Calculated properties

At the DFT (PBEsol) level, CaPbOPo (P4/nmm, No. 129) shows a ΔH_mix relative to Pb2OPo (P4/nmm) and Ca2OPo (P4/nmm) of 131.8 meV/atom.